First-principles data

binary-encounter-Bethe (BEB) theory on Hartree-Fock orbitals with an ωB97M-V threshold gives gaseous VH3 (name: vanadium trihydride) (remark: not checked against measurements; its ionization threshold is unsure; Hartree-Fock's electronic state may differ from DFT's) an electron-impact ionisation rate coefficient for Maxwellian electrons at kT = 2 eV of 2.5e-16 m³/s, an electron-impact ionisation rate coefficient for Maxwellian electrons at kT = 3 eV of 1.9e-15 m³/s, an electron-impact ionisation rate coefficient for Maxwellian electrons at kT = 5 eV of 1.1e-14 m³/s and an electron-impact ionisation rate coefficient for Maxwellian electrons at kT = 10 eV of 4.8e-14 m³/s.
binary-encounter-Bethe (BEB) theory on Hartree-Fock orbitals with an ωB97M-V threshold predicts that gaseous Lu(OH)2 (name: dihydroxolutetium) (remark: not checked against measurements; Hartree-Fock's electronic state may differ from DFT's) has an electron-impact ionisation rate coefficient for Maxwellian electrons at kT = 2 eV of 1.3e-15 m³/s, an electron-impact ionisation rate coefficient for Maxwellian electrons at kT = 3 eV of 5.1e-15 m³/s, an electron-impact ionisation rate coefficient for Maxwellian electrons at kT = 5 eV of 1.9e-14 m³/s and an electron-impact ionisation rate coefficient for Maxwellian electrons at kT = 10 eV of 6.8e-14 m³/s.
binary-encounter-Bethe (BEB) theory on Hartree-Fock orbitals with an ωB97M-V threshold predicts that gaseous Si(SH)2 (name: bis(sulfanyl)silicon) (remark: not checked against measurements) has an electron-impact ionisation rate coefficient for Maxwellian electrons at kT = 2 eV of 5.4e-16 m³/s, an electron-impact ionisation rate coefficient for Maxwellian electrons at kT = 3 eV of 3.8e-15 m³/s, an electron-impact ionisation rate coefficient for Maxwellian electrons at kT = 5 eV of 2.2e-14 m³/s and an electron-impact ionisation rate coefficient for Maxwellian electrons at kT = 10 eV of 9.7e-14 m³/s.
binary-encounter-Bethe (BEB) theory on Hartree-Fock orbitals with an ωB97M-V threshold gives gaseous ZrOCl2 (name: dichlorooxozirconium) (remark: not checked against measurements; Hartree-Fock's electronic state may differ from DFT's) an electron-impact ionisation rate coefficient for Maxwellian electrons at kT = 2 eV of 1.7e-16 m³/s, an electron-impact ionisation rate coefficient for Maxwellian electrons at kT = 3 eV of 1.8e-15 m³/s, an electron-impact ionisation rate coefficient for Maxwellian electrons at kT = 5 eV of 1.4e-14 m³/s and an electron-impact ionisation rate coefficient for Maxwellian electrons at kT = 10 eV of 7.6e-14 m³/s.
binary-encounter-Bethe (BEB) theory on Hartree-Fock orbitals with an ωB97M-V threshold predicts that gaseous AlH2Ph (name: dihydrido(phenyl)aluminium) (remark: not checked against measurements) has an electron-impact ionisation rate coefficient for Maxwellian electrons at kT = 2 eV of 5.7e-16 m³/s, an electron-impact ionisation rate coefficient for Maxwellian electrons at kT = 3 eV of 4.2e-15 m³/s, an electron-impact ionisation rate coefficient for Maxwellian electrons at kT = 5 eV of 2.5e-14 m³/s and an electron-impact ionisation rate coefficient for Maxwellian electrons at kT = 10 eV of 1.2e-13 m³/s.
binary-encounter-Bethe (BEB) theory on Hartree-Fock orbitals with an ωB97M-V threshold predicts that gaseous ZrCl(NMe2) (name: chloro(dimethylamido)zirconium) (remark: not checked against measurements; Hartree-Fock's electronic state may differ from DFT's; a ground state's spin is unsure) has an electron-impact ionisation rate coefficient for Maxwellian electrons at kT = 2 eV of 1.4e-15 m³/s, an electron-impact ionisation rate coefficient for Maxwellian electrons at kT = 3 eV of 6.9e-15 m³/s, an electron-impact ionisation rate coefficient for Maxwellian electrons at kT = 5 eV of 3.1e-14 m³/s and an electron-impact ionisation rate coefficient for Maxwellian electrons at kT = 10 eV of 1.3e-13 m³/s.
binary-encounter-Bethe (BEB) theory on Hartree-Fock orbitals with an ωB97M-V threshold predicts that gaseous InH2(PH3) (name: dihydrido(phosphine)indium) (remark: not checked against measurements) has an electron-impact ionisation rate coefficient for Maxwellian electrons at kT = 2 eV of 1.1e-15 m³/s, an electron-impact ionisation rate coefficient for Maxwellian electrons at kT = 3 eV of 5.3e-15 m³/s, an electron-impact ionisation rate coefficient for Maxwellian electrons at kT = 5 eV of 2.3e-14 m³/s and an electron-impact ionisation rate coefficient for Maxwellian electrons at kT = 10 eV of 8.9e-14 m³/s.
binary-encounter-Bethe (BEB) theory on Hartree-Fock orbitals with an ωB97M-V threshold gives gaseous In(CH2Ph)Cl2 (name: (benzyl)dichloroindium) (remark: not checked against measurements) an electron-impact ionisation rate coefficient for Maxwellian electrons at kT = 2 eV of 6.6e-16 m³/s, an electron-impact ionisation rate coefficient for Maxwellian electrons at kT = 3 eV of 5.1e-15 m³/s, an electron-impact ionisation rate coefficient for Maxwellian electrons at kT = 5 eV of 3.2e-14 m³/s and an electron-impact ionisation rate coefficient for Maxwellian electrons at kT = 10 eV of 1.7e-13 m³/s.
binary-encounter-Bethe (BEB) theory on Hartree-Fock orbitals with an ωB97M-V threshold gives gaseous SnCl(NH2)2 (name: diamidochlorotin) (remark: not checked against measurements) an electron-impact ionisation rate coefficient for Maxwellian electrons at kT = 2 eV of 4e-16 m³/s, an electron-impact ionisation rate coefficient for Maxwellian electrons at kT = 3 eV of 2.9e-15 m³/s, an electron-impact ionisation rate coefficient for Maxwellian electrons at kT = 5 eV of 1.8e-14 m³/s and an electron-impact ionisation rate coefficient for Maxwellian electrons at kT = 10 eV of 8.7e-14 m³/s.
binary-encounter-Bethe (BEB) theory on Hartree-Fock orbitals with an ωB97M-V threshold gives gaseous PbOF (name: fluorooxolead) (remark: not checked against measurements; too low, as an outer core shell is left out) an electron-impact ionisation rate coefficient for Maxwellian electrons at kT = 2 eV of 7.4e-17 m³/s, an electron-impact ionisation rate coefficient for Maxwellian electrons at kT = 3 eV of 7.3e-16 m³/s, an electron-impact ionisation rate coefficient for Maxwellian electrons at kT = 5 eV of 5.6e-15 m³/s and an electron-impact ionisation rate coefficient for Maxwellian electrons at kT = 10 eV of 3.3e-14 m³/s.
binary-encounter-Bethe (BEB) theory on Hartree-Fock orbitals with an ωB97M-V threshold predicts that gaseous GaBr3(SMe2) (name: tribromo(dimethyl sulfide)gallium) (remark: not checked against measurements) has an electron-impact ionisation rate coefficient for Maxwellian electrons at kT = 2 eV of 6e-16 m³/s, an electron-impact ionisation rate coefficient for Maxwellian electrons at kT = 3 eV of 5.2e-15 m³/s, an electron-impact ionisation rate coefficient for Maxwellian electrons at kT = 5 eV of 3.4e-14 m³/s and an electron-impact ionisation rate coefficient for Maxwellian electrons at kT = 10 eV of 1.7e-13 m³/s.
binary-encounter-Bethe (BEB) theory on Hartree-Fock orbitals with an ωB97M-V threshold gives gaseous GeMe3(SiCl3) (name: trimethyl(trichlorosilyl)germane) (remark: not checked against measurements) an electron-impact ionisation rate coefficient for Maxwellian electrons at kT = 2 eV of 4.1e-16 m³/s, an electron-impact ionisation rate coefficient for Maxwellian electrons at kT = 3 eV of 3.8e-15 m³/s, an electron-impact ionisation rate coefficient for Maxwellian electrons at kT = 5 eV of 2.8e-14 m³/s and an electron-impact ionisation rate coefficient for Maxwellian electrons at kT = 10 eV of 1.6e-13 m³/s.
binary-encounter-Bethe (BEB) theory on Hartree-Fock orbitals with an ωB97M-V threshold predicts that gaseous Mo(NtBu)2Cl2 (name: bis(tert-butylimido)dichloromolybdenum) (remark: not checked against measurements; Hartree-Fock's electronic state may differ from DFT's) has an electron-impact ionisation rate coefficient for Maxwellian electrons at kT = 2 eV of 5.5e-16 m³/s, an electron-impact ionisation rate coefficient for Maxwellian electrons at kT = 3 eV of 5e-15 m³/s, an electron-impact ionisation rate coefficient for Maxwellian electrons at kT = 5 eV of 3.7e-14 m³/s and an electron-impact ionisation rate coefficient for Maxwellian electrons at kT = 10 eV of 2.1e-13 m³/s.
binary-encounter-Bethe (BEB) theory on Hartree-Fock orbitals with an ωB97M-V threshold gives gaseous Et2S2 (name: diethyl disulfide) (remark: not checked against measurements) an electron-impact ionisation rate coefficient for Maxwellian electrons at kT = 2 eV of 6.3e-16 m³/s, an electron-impact ionisation rate coefficient for Maxwellian electrons at kT = 3 eV of 4.5e-15 m³/s, an electron-impact ionisation rate coefficient for Maxwellian electrons at kT = 5 eV of 2.7e-14 m³/s and an electron-impact ionisation rate coefficient for Maxwellian electrons at kT = 10 eV of 1.3e-13 m³/s.
binary-encounter-Bethe (BEB) theory on Hartree-Fock orbitals with an ωB97M-V threshold predicts that gaseous MoCp2F2 (name: bis(cyclopentadienyl)difluoromolybdenum) (remark: not checked against measurements; Hartree-Fock's electronic state may differ from DFT's) has an electron-impact ionisation rate coefficient for Maxwellian electrons at kT = 2 eV of 1.2e-15 m³/s, an electron-impact ionisation rate coefficient for Maxwellian electrons at kT = 3 eV of 6.7e-15 m³/s, an electron-impact ionisation rate coefficient for Maxwellian electrons at kT = 5 eV of 3.6e-14 m³/s and an electron-impact ionisation rate coefficient for Maxwellian electrons at kT = 10 eV of 1.8e-13 m³/s.
binary-encounter-Bethe (BEB) theory on Hartree-Fock orbitals with an ωB97M-V threshold gives gaseous WCl2(NH2) (name: amidodichlorotungsten) (remark: not checked against measurements; Hartree-Fock's electronic state may differ from DFT's) an electron-impact ionisation rate coefficient for Maxwellian electrons at kT = 2 eV of 3.9e-16 m³/s, an electron-impact ionisation rate coefficient for Maxwellian electrons at kT = 3 eV of 3e-15 m³/s, an electron-impact ionisation rate coefficient for Maxwellian electrons at kT = 5 eV of 1.9e-14 m³/s and an electron-impact ionisation rate coefficient for Maxwellian electrons at kT = 10 eV of 9.7e-14 m³/s.
binary-encounter-Bethe (BEB) theory on Hartree-Fock orbitals with an ωB97M-V threshold gives gaseous GeMe3(Me-amd) (name: (N,N'-dimethylacetamidinato)trimethylgermane) (remark: not checked against measurements) an electron-impact ionisation rate coefficient for Maxwellian electrons at kT = 2 eV of 8.3e-16 m³/s, an electron-impact ionisation rate coefficient for Maxwellian electrons at kT = 3 eV of 5.6e-15 m³/s, an electron-impact ionisation rate coefficient for Maxwellian electrons at kT = 5 eV of 3.4e-14 m³/s and an electron-impact ionisation rate coefficient for Maxwellian electrons at kT = 10 eV of 1.8e-13 m³/s.
binary-encounter-Bethe (BEB) theory on Hartree-Fock orbitals with an ωB97M-V threshold gives gaseous LaMe (name: methyllanthanum) (remark: not checked against measurements; its ionization threshold is unsure; Hartree-Fock's electronic state may differ from DFT's) an electron-impact ionisation rate coefficient for Maxwellian electrons at kT = 2 eV of 5.9e-15 m³/s, an electron-impact ionisation rate coefficient for Maxwellian electrons at kT = 3 eV of 2e-14 m³/s, an electron-impact ionisation rate coefficient for Maxwellian electrons at kT = 5 eV of 5.7e-14 m³/s and an electron-impact ionisation rate coefficient for Maxwellian electrons at kT = 10 eV of 1.5e-13 m³/s.
binary-encounter-Bethe (BEB) theory on Hartree-Fock orbitals with an ωB97M-V threshold gives gaseous GaMe(vinyl) (name: methyl(vinyl)gallium) (remark: not checked against measurements) an electron-impact ionisation rate coefficient for Maxwellian electrons at kT = 2 eV of 7.2e-16 m³/s, an electron-impact ionisation rate coefficient for Maxwellian electrons at kT = 3 eV of 4e-15 m³/s, an electron-impact ionisation rate coefficient for Maxwellian electrons at kT = 5 eV of 2e-14 m³/s and an electron-impact ionisation rate coefficient for Maxwellian electrons at kT = 10 eV of 8.8e-14 m³/s.
binary-encounter-Bethe (BEB) theory on Hartree-Fock orbitals with an ωB97M-V threshold predicts that gaseous WF6(PMe3) (name: hexafluoro(trimethylphosphine)tungsten) (remark: not checked against measurements; Hartree-Fock's electronic state may differ from DFT's) has an electron-impact ionisation rate coefficient for Maxwellian electrons at kT = 2 eV of 1.2e-16 m³/s, an electron-impact ionisation rate coefficient for Maxwellian electrons at kT = 3 eV of 1.3e-15 m³/s, an electron-impact ionisation rate coefficient for Maxwellian electrons at kT = 5 eV of 1.2e-14 m³/s and an electron-impact ionisation rate coefficient for Maxwellian electrons at kT = 10 eV of 8.8e-14 m³/s.
binary-encounter-Bethe (BEB) theory on Hartree-Fock orbitals with an ωB97M-V threshold predicts that gaseous OsF6 (name: osmium hexafluoride) (remark: not checked against measurements; its ionization threshold is unsure; Hartree-Fock's electronic state may differ from DFT's) has an electron-impact ionisation rate coefficient for Maxwellian electrons at kT = 2 eV of 1.3e-17 m³/s, an electron-impact ionisation rate coefficient for Maxwellian electrons at kT = 3 eV of 2.1e-16 m³/s, an electron-impact ionisation rate coefficient for Maxwellian electrons at kT = 5 eV of 2.8e-15 m³/s and an electron-impact ionisation rate coefficient for Maxwellian electrons at kT = 10 eV of 2.8e-14 m³/s.
binary-encounter-Bethe (BEB) theory on Hartree-Fock orbitals with an ωB97M-V threshold gives gaseous NiOBr (name: bromooxonickel) (remark: not checked against measurements; its ionization threshold is unsure; Hartree-Fock's electronic state may differ from DFT's) an electron-impact ionisation rate coefficient for Maxwellian electrons at kT = 2 eV of 2.2e-16 m³/s, an electron-impact ionisation rate coefficient for Maxwellian electrons at kT = 3 eV of 1.8e-15 m³/s, an electron-impact ionisation rate coefficient for Maxwellian electrons at kT = 5 eV of 1.2e-14 m³/s and an electron-impact ionisation rate coefficient for Maxwellian electrons at kT = 10 eV of 5.8e-14 m³/s.
binary-encounter-Bethe (BEB) theory on Hartree-Fock orbitals with an ωB97M-V threshold gives gaseous AsFCl2 (name: dichlorofluoroarsine) (remark: not checked against measurements) an electron-impact ionisation rate coefficient for Maxwellian electrons at kT = 2 eV of 1.2e-16 m³/s, an electron-impact ionisation rate coefficient for Maxwellian electrons at kT = 3 eV of 1.3e-15 m³/s, an electron-impact ionisation rate coefficient for Maxwellian electrons at kT = 5 eV of 1e-14 m³/s and an electron-impact ionisation rate coefficient for Maxwellian electrons at kT = 10 eV of 6.1e-14 m³/s.
binary-encounter-Bethe (BEB) theory on Hartree-Fock orbitals with an ωB97M-V threshold predicts that gaseous Mo(CO)4(NH3) (name: amminetetracarbonylmolybdenum) (remark: not checked against measurements; Hartree-Fock's electronic state may differ from DFT's) has an electron-impact ionisation rate coefficient for Maxwellian electrons at kT = 2 eV of 1.4e-15 m³/s, an electron-impact ionisation rate coefficient for Maxwellian electrons at kT = 3 eV of 7e-15 m³/s, an electron-impact ionisation rate coefficient for Maxwellian electrons at kT = 5 eV of 3.2e-14 m³/s and an electron-impact ionisation rate coefficient for Maxwellian electrons at kT = 10 eV of 1.4e-13 m³/s.